First-principles data

At the r²SCAN level, Sb substituting for Sn (next to 6 Au, 2 In and 2 Pd) in PdAu4InSn2 (Pm) (1 in 8) shows a density of states within about 0.4 eV of the Fermi level of 0.315 states/eV per atom.
At the GGA-PBEsol level, a Br-for-O substitution (site 1 of 2) in paramelaconite (Cu₄O₃) (1 in 12) (remark: doubtful: it relaxed to a cell whose proportions differ from the given one's by over 8%) shows a substitution energy of 2.1 eV.
At the Stillinger-Weber (force field) level, CdHgTe2 (P3m1) shows a volume of 34 Å³ per atom.
According to PET-OMat-S (machine-learned potential), Rh₅Sn (C2/m, monoclinic) has a lowest optical phonon at the zone centre (negative if imaginary) of 116.3 cm⁻¹.
At the GGA-PBEsol level, the (11-20) surface of NaF3 (R-3m) (7.4 Å film) shows an electron affinity of 6.0 eV.
At the HSEsol level, V₄MnAl (P4/mmm, tetragonal) shows a density of states within about 0.2 eV of the Fermi level of 0.651 states/eV per atom.
According to MACE-MPA-0 (machine-learned potential), Sr₂NiGe (R3m, rhombohedral) has a volume of 31 Å³ per atom.
At the GGA-PBEsol level, a C-for-N substitution (site 2 of 2) in Hf₄CrN₃ (P6₃/mmc, hexagonal) (16.7% C) shows a density of states within about 0.4 eV of the Fermi level of 0.439 states/eV per atom, a spin polarisation near the Fermi level of 7.14 % and a largest spin moment on one atom of 2.239 μB.
At the GGA-PBEsol level, the neutral Zr vacancy in HfZrBi (I4mm, tetragonal) (27-atom cell) shows a density of states within about 0.4 eV of the Fermi level of 0.713 states/eV per atom.
According to GGA-PBEsol, the neutral O vacancy in K₂LaRuO₆ (Fm3̄m, cubic) (30-atom cell, from the pure elements) has a formation energy of 1.1 eV.
At the HSE06 level, a (001)-oriented CsTiTe₂ surface (C2/c, monoclinic) (5.9 Å film) shows a surface energy of 0.4 J/m².
At the r²SCAN level, RuIr3Co3 (P63/m) shows a density of states within about 0.4 eV of the Fermi level of 1.090 states/eV per atom, a spin polarisation near the Fermi level of 0.89 % and a largest spin moment on one atom of 1.896 μB.